We ran PBE0-D3(BJ)/SMD//B3LYP-D4 on the aqueous cleavage of the Si-N bond of Si(NH2)2(OH)-NHSiH3 (a cluster model of silicon nitride) by NH2OH (by its O) (3 further explicit waters, etchant at 1 mol/L, associative path) (remark: this method missed its lab check; the change with temperature is unreliable; probably overstates the barrier, as another protonated group would leave first; ωB97M-V's Si-N barriers are far below those from measured etch rates) and found that its log₁₀(k_TST/s⁻¹) per bond (80 °C, [etchant] = 1 M) is 3.1.
We ran PBEsol on HSE06 geometries on a substitutional Ti impurity at the Ga site next to a Ga vacancy (Ti(Ga)–V(Ga)) in beta-Ga2O3 (charge 0, spin 1, on the Ga site with 4 O at a mean 1.84 Å and the Ga site with 4 O at a mean 1.84 Å, about C2h symmetry, nucleus: Ti with 6 O at 1.96 to 1.97 Å, part of the defect, 3.71 Å from the atom with the most spin) (remark: transition-metal guests' couplings missed their lab check) and found that its isotropic part of the ⁴⁷Ti hyperfine tensor is 0.16 MHz and its A_dip(⁴⁷Ti) (A∥ = A_iso + 2A_dip) is -0.09 MHz.
When the etch step (*O)SiF3 + CHF3(g) → *OCHF2 + SiF4(g) (CHF3 breaking the last Si-O back bond; once the site has reacted with 2 HF) on α-cristobalite SiO2(101) surface with a coverage of 4.9 F/nm² (1.63 nm² cell) is calculated with HSE06-D3(BJ)//r2SCAN+rVV10, the vacuum-aligned lowest unoccupied level of the product slab, free of gaseous products is -1.79 eV.
We ran r2SCAN+rVV10//rev-vdW-DF2 on the elementary step CH3CO* + * → CH3* + CO* on Ru(10-15) (remark: the same calculation in rev-vdW-DF2 missed its lab check) and found that its Ea from the adsorbed reactant is 0.70 eV.
When a substitutional Fe impurity at the Si site (Fe(Si)) in β-Si3N4 (charge -2, spin 2, about Cs symmetry, nucleus: Fe with 4 N at 1.95 to 1.97 Å, part of the defect and with the most spin) is calculated with r2SCAN on HSE06 geometries (remark: transition-metal guests' couplings missed their lab check; the orbital term is left out, and may be large), the ⁵⁷Fe Fermi contact coupling is -11.2 MHz and the ⁵⁷Fe dipolar hyperfine parameter A_dip (A∥ = A_iso + 2A_dip) is -4.78 MHz.
When O on N's site next to a vacancy of Al in wurtzite AlN [P63mc] (charge -1, spin 1/2, about C1 symmetry, nucleus: Al with 4 N at 1.87 to 1.90 Å, 1.87 Å from the atom with the most spin) is calculated with DD-PBE0 on HSE06 geometries (remark: the isotropic part lacks core polarization), the isotropic component of the aluminum-27 hyperfine interaction is -28.2 MHz and the axial part b of the aluminum-27 hyperfine interaction (A∥ = A_iso + 2b) is 0.99 MHz.
We ran rev-vdW-DF2 on atomic I adsorbed on Al/Ni-terminated NiAl(110) precovered with 10.7 O per nm² (0.94 nm² cell) (remark: the surface itself rearranges) and found that its shortest interfacial I–Ni bond, adsorbate I to surface Ni is 2.67 Å and its shortest interfacial I–Al bond, adsorbate I to surface Al is 2.92 Å.
When Er on a lattice site (Er(Si)) in Si (charge -1, Er relaxed off the site, no free-carrier scattering, 1e20 defects/cm³) is calculated with PBEsol (partly with r2SCAN force constants) + T-matrix and Boltzmann transport (remark: the same calculation in r2SCAN missed its lab check on dopants that give free carriers; from a small supercell, whose images affect the defect strongly; rough, as it relaxed to another structure than r2SCAN's; that move may be an artifact of one k-point; rough, as its distortion may be an artifact of one k-point), the mean phonon-defect scattering rate at 1 THz (mass perturbation only) is 1.1 ns⁻¹, the mean phonon-defect scattering rate at 1.5 THz (mass perturbation only) is 10 ns⁻¹, the mean phonon-defect scattering rate at 2 THz (mass perturbation only) is 140 ns⁻¹, the mean phonon-defect scattering rate at 3 THz (mass perturbation only) is 90 ns⁻¹, the mean phonon-defect scattering rate at 4 THz (mass perturbation only) is 51 ns⁻¹ and the mean phonon-defect scattering rate at 6 THz (mass perturbation only) is 57 ns⁻¹.
We ran rev-vdW-DF2//r2SCAN+rVV10 on a neutral B atom on C's site in 4H-SiC(0001):H (0.98 nm² cell) (remark: r2SCAN+rVV10 missed its lab check) and found that its E(layer 2) − E(layer 6) is -0.02 eV and its segregation energy to the 4th atomic layer from the 6th (negative = energetically favored) is 0.05 eV.
When a substitutional Au impurity at the Zn site (Au(Zn)) in ZnO (charge 0, spin 1/2, about Cs symmetry, nucleus: Zn with 4 O at 1.95 to 2.02 Å, 2.97 Å from the atom with the most spin, mean of 2 alike) is calculated with DFT-HSE06, the ⁶⁷Zn quadrupolar coupling constant CQ is 9.95 MHz, the η is 0.72, the integrated spin magnetization in the atom's Voronoi volume is 0.006 electrons, the atomic s spin population ρs (PAW sphere) is -0.002 electrons, the net p-electron spin within the atom's projector augmented-wave sphere is -0.002 electrons and the Nd↑ − Nd↓ in the atom's PAW sphere is 0.005 electrons.
When the reaction [C5H4N]* + Mo(cht)(CO)3 → [C5H4N]Mo(cht)(CO)2* + CO (Mo(cht)(CO)3 = tricarbonyl(cycloheptatriene)molybdenum) at a full inhibitor layer of pyridine (bound by pyridine → C5H4N* + ½ H2; 4.6 per nm²) on bare Mo(110) slab (1.54 nm² cell, gas at 10 Pa) is calculated with transition-state theory on optB88-vdW//r2SCAN+rVV10 (remark: not checked against measurements; a higher saddle may lie on the way; from a constrained structure, not a true saddle; with estimated vibrations), the base-10 logarithm of the unimolecular rate constant from the adsorbed state in s⁻¹ at 250 °C is -36.0.
We ran DFT-r2SCAN on a Zn atom (neighbours O at 1.95, 2.02, 2.06 and 2.08 Å; H at 1.74 Å; nearest metal Ga at 2.79 Å; 1.74 Å from the defect) at interstitial H (charge 0; as H on metal; nearest metals Zn at 1.7 Å, Zn at 1.8 Å, Zn at 2.1 Å, Ga at 3.3 Å and Ga at 3.5 Å) in amorphous Ga-Zn oxide (Ga:Zn = 2:1) (remark: a learned potential made the glass; this form is never the stable one in HSE06) and found that its s contribution to the local spin moment in the PAW sphere is -0.013 electrons, its α minus β p-electron population in the atom's PAW sphere is -0.005 electrons and its atomic d spin population ρd within the PAW radius is 0.081 electrons.
We ran DFT-HSE06 on As on Ga's site with added H near the interface of Al2O3 on As-terminated In0.5Ga0.5As(001) (8.3 Å into the In0.5Ga0.5As from interface 1, the upper As-terminated (001) face of In0.5Ga0.5As against Al2O3) (remark: one site in one model; shallow levels aren't counted; the passivant doesn't stay bonded at the defect) and found that its defect charge q stable over the whole In0.5Ga0.5As bandgap is 1 e.
When HfF2(OH)⁻ formation through loss of neutral OH in DEA to gaseous HfF2(OH)2 is calculated with ωB97M-V//ωB97X-D3(BJ) (remark: not checked against measurements), the minimum energy thermochemically required for the reaction at 0 K is 4.82 eV.
We ran DFT-r2SCAN on an O atom (bonded to 3 In and 1 Ga; 3.90 Å from the defect) at an O vacancy holding one H (charge +1; as H on metal; the missing O was bonded to 3 In; nearest metals In at 1.9 Å, In at 2.2 Å, In at 2.3 Å, Ga at 2.9 Å and Ga at 3.5 Å) in amorphous InGaZnO4 generated with a cooling rate of 3 K/ps (remark: not checked against measurements; a learned potential made the glass; without the cell's charged background, about 0.2 eV higher per unit of positive charge; with the core hole its sign may differ) and found that its initial-state chemical shift of the O 1s binding energy from its mean in the defect-free film is 0.46 eV and its O 1s binding energy shift without final-state effects, relative to the same atom in the absence of the defect is -0.06 eV.
We ran HSE06-D3(BJ)//r2SCAN+rVV10 on the reaction [C4H10O3P]* + Ru(tmm)(CO)3 → [C4H10O3P]Ru(tmm)(CO)2* + CO (Ru(tmm)(CO)3 = tricarbonyl(trimethylenemethane)ruthenium) at a full inhibitor layer of butylphosphonic acid (bound by BuPO3H2 + OH* → PC4H10O3* + H2O; 5.6 per nm²) on Cu native-oxide surrogate, Cu2O(100) with 5.6 bridging OH per square nanometer (1.43 nm² cell) (remark: not checked against measurements; from a constrained structure, not a true saddle) and found that its transition-state energy relative to the separated reactants is 7.00 eV and its reaction barrier from the adsorbed state is 7.38 eV.
When Ti(0001) with adsorbed N2O and no other surface species or termination layer (coverage 0.84 per nm², reacted: split into N2 (on Ti) and O (on Ti), 1 N-O bond opened) is calculated with r2SCAN+rVV10 (remark: this method missed its lab check; the slab's magnetism is unchecked; the slab's magnetism is probably much exaggerated; other products may be lower), the reaction energy for chemisorption from the gas, with reaction at the surface (negative = exothermic) is -10.37 eV.
When the aqueous cleavage of the In-O bond of In(OH)2(H2O)-OIn(OH)2(H2O) (a cluster model of In2O3) by HF2⁻ (3 further explicit waters, etchant at 1 mol/L, a path on which the metal first binds the new group) is calculated with PBE0-D3(BJ)/SMD//B3LYP-D4 (remark: this method missed its lab check; the metal has fewer neighbors than in many solids, so may react far more easily than its film; the metal may hold too few waters; ωB97M-V's barriers on metals are below measured ones; forms with a further bridge, which can be much lower, were left out), the Gibbs free energy barrier at 25 °C (largest rise from the reactants or any preceding minimum) is 28.6 kJ/mol and the log₁₀(k_TST/s⁻¹) per bond (25 °C, [etchant] = 1 M) is 7.8.
We ran transition-state theory on optB88-vdW//r2SCAN+rVV10 on the reaction [C4H8O]H* + HfCl4 → [C4H8O]HfCl3* + HCl at a full inhibitor layer of butanal (bound by butanal + H* → C4H9O*; 3.0 per nm²) on hydroxylated m-ZrO2(-111) with 4.5 × 10¹⁴ bridging OH/cm² (1.33 nm² cell, gas at 10 Pa) (remark: not checked against measurements; an unconfirmed saddle; with estimated vibrations) and found that its Arrhenius activation energy of the reaction from the adsorbed state at 250 °C is 0.23 eV, its base-10 logarithm of the unimolecular rate constant from the adsorbed state in s⁻¹ at 250 °C is 10.9 and its lg of the reactive collision probability at the surface at 250 °C is 0.0.
We ran DFT-r2SCAN on antipolar orthorhombic (Pbca) HfO2 with uncompensated vacancies on 3.12% of the O sites (clamped to the polar phase's (111) plane at -2% biaxial strain, in its own lowest orientation, Hf32O62 cell) (remark: not checked against measurements) and found that its pseudocubic short-axis length is 4.971 Å, its middle pseudocubic lattice parameter is 5.006 Å and its length of the longest pseudocubic cell edge is 5.194 Å.
We ran ωB97M-V//ωB97X-D3(BJ) on gaseous OsOF4 (name: tetrafluorooxoosmium) (remark: not checked against measurements) and found that its vertical electron affinity (VEA) is 2.67 eV, its adiabatic electron affinity is 3.48 eV and its vertical detachment energy (VDE) of the anion is 4.17 eV.
We ran optB88-vdW//rev-vdW-DF2 on the O-transfer step from adsorbed WO2Cl2 to the W(110) surface, WO2Cl2* → WOCl2* + O* (remark: the same calculation in rev-vdW-DF2 missed its lab check; the saddle has no imaginary mode on a rigid slab; it probably has a faster way to split; further bonds break past the saddle) and found that its apparent activation energy relative to the gas-phase reactant is -3.78 eV.
When the aqueous GeF3-OSiH3 + H3PO4 reaction (Ge–O cleavage, SiGe oxide cluster model) (3 further explicit waters, etchant at 1 mol/L, associative path) is calculated with ωB97M-V/SMD//B3LYP-D4 (remark: this method missed its lab check), the ΔE_elec of adduct IM4 relative to the isolated reactants is -110.7 kJ/mol, the electronic energy of TS5 (Ge–O bond cleavage) relative to the separated reactants is -78.3 kJ/mol and the electronic energy of the product complex relative to the isolated reactants is -88.3 kJ/mol.
When polar orthorhombic (Pca21) ZrO2 with Y on 12.5% of the cation sites and compensating vacancies on 3.12% of the O sites, with the dopants clustered on neighbouring sites (stress-free, Zr28Y4O62 cell) is calculated with r2SCAN+rVV10 (remark: the polar phase is strongly distorted), the cell length a is 5.258 Å, the cell length b is 5.108 Å and the cell parameter c is 5.139 Å.
We ran DFT-r2SCAN on zb-GaN:In with In on 41.7% of cation sites (stress-free, one quasi-random Ga28In20N48 cell) (remark: not checked against measurements) and found that its energy relative to the wurtzite-type (B4) structure is 8.0 meV per formula unit.
We ran r2SCAN with HSE06 band edges on a substitutional Ta impurity at the Hf site (Ta(Hf)) in baddeleyite-type HfO2 (remark: this method missed its lab check on levels) and found that its ZPL energy for hole capture by the 0 charge state is 4.48 eV, its Franck–Condon shift for hole capture at charge 0 is 0.84 eV, its average phonon energy for hole capture in charge state 0 is 79 meV, its Huang–Rhys factor S (lower bound, hole capture, q = 0) is 10.7, its classical barrier for nonradiative hole capture in charge state 0 is 3.95 eV and its free-to-bound emission linewidth at 300 K (hole capture in charge state 0) is 0.63 eV.
When the ML GaS/ML Ga2S3 vdW heterostructure (Ga2S3 in the polar α-In2Se3 phase) (1×1 on 1×1 cells, the polar layer strained to fit, the polar layer's dipole away from GaS, which lies on its sixfold side) is calculated with rev-vdW-DF2 with spin-orbit coupling (remark: not checked against measurements), the VBM relative to the vacuum level above (at 0.25 of the way from Γ to K) is -6.326 eV, the VBM weight on layer 1 from the bottom is 12 %, the VBM weight on layer 2 from the bottom is 88 %, the conduction band edge at Γ with respect to the vacuum level above the slab is -5.152 eV, the layer-resolved CBM weight (layer 1, numbered bottom to top) is 96 % and the layer-resolved CBM weight (layer 2, numbered bottom to top) is 4 %.
When the reaction Si-O + HF → Si-F + H-O of one molecule with one Si-O bond in Si30C10O55H30 model of organosilicate glass (SiCOH) with a methyl-to-silicon ratio of 1:3 (at one 1.6 Å bond picked as typical, with the attacked Si bonded to 4 O, and the leaving O to 2 Si at an angle of 164° to the bond, with the molecule beside it, before it reacts) is calculated with r2SCAN+rVV10 (remark: the glass is a bond-switching model), the Bader charge on the attacked Si atom is 3.28 e, the net Bader charge on the departing O is -1.64 e, the atoms-in-molecules (AIM) net charge of the molecule's fluorine is -0.81 e and the net atomic charge of the transferred H from Bader analysis is 0.76 e.
When gaseous WO2Br2⁺ (doublet, cation of: dibromodioxotungsten) is calculated with ωB97X-D3(BJ), the distance from the W centre to the nearest ligand O atom is 1.671 Å, the maximum centre-to-ligand W–O distance is 1.819 Å, the center-to-ligand W-Br separation is 2.323 Å, the bromine–tungsten–bromine angle is 113 °, the Br-W-O bond angle (min.) is 110 ° and the widest Br–W–O angle is 111 °.
We ran harmonic free energies on r2SCAN+rVV10//rev-vdW-DF2 on adsorbed layer of Cl atoms on Si/Ti-terminated Ti5Si3(0001) (1.44 nm² cell) (remark: not checked against measurements; rough, and ignores reactions; a lower bound, as no denser layer was counted) and found that its equilibrium adlayer density at 200 °C in 10 Pa Cl2 is 11.1 per nm², its equilibrium adlayer density at 300 °C in 10 Pa Cl2 is 11.1 per nm² and its equilibrium adlayer density at 400 °C in 10 Pa Cl2 is 8.3 per nm².
We ran r2SCAN on r2SCAN+rVV10 geometries on a surface O atom (bonded to 2 Al, and to Si of the adsorbate; 0.2 Å above the adsorbate-free surface's top heavy atom) beside intact adsorbed SiH2(NEt2)2 on bare alpha-Al2O3 (0001) (coverage 0.73 per nm²) (remark: partly dissociated, with a bond stretched by over 18%) and found that its ground-state q_Bader(O) is -1.67 e and its QTAIM charge of O in the presence of the core hole, including the hole's charge is -0.97 e.
When the aqueous oxidation of the Si-Si bond of Si(SiH3)F2-SiH3 (a cluster model of silicon) by H2O2 with H3O⁺ (3 further explicit waters, etchant at 1 mol/L, its parts already together, multistep oxidation) is calculated with ωB97M-V/SMD//B3LYP-D4 (remark: this method missed its lab check), the gas-phase electronic contribution to the activation free energy at 25 °C is 94.7 kJ/mol, the continuum solvation contribution to the Gibbs energy of activation at 25 °C is -65.8 kJ/mol, the zero-point energy contribution to the Gibbs free energy of activation at 25 °C is 1.1 kJ/mol, the thermal enthalpy contribution to ΔG‡ at 25 °C is -0.8 kJ/mol and the entropy term (-TΔS) of the free energy barrier at 25 °C is 54.2 kJ/mol.